Computed values

According to DFT-PBEsol, rutile TiO2 ((001) film at 0% biaxial strain, space group I212121, the ideal rutile cell's axes a ≤ b, single domain at 0 K and fixed strain) (remark: the same calculation in r2SCAN+rVV10 missed its lab check; its symmetry isn't settled; undoped rutile TiO2 comes out much too soft) has an effective dielectric constant perpendicular to the film plane over a ±1 MV/cm field range of 415, a through-thickness polarization induced by a 1 MV/cm field of 36.66 μC/cm2 and an out-of-plane energy storage density at 1 MV/cm of 11.60 J/cm³.